r2SCAN run on TiSe2, sheet finished: E_vac − E_F = 5.41 eV
LDA run on Ta2SiS2, isolated sheet finished: E_vac − E_F = 5.35 eV
PBE run on TaS2 (tantalum(IV) sulfide), isolated sheet, bilayer, one layer rotated by 180°, S at the hollow site finished: E_vac − E_F = 5.93 eV
rev-vdW-DF2 run on ZrTe2 (zirconium ditelluride), isolated sheet, bilayer, parallel stacking, Te over Zr finished: E_vac − E_F = 5.10 eV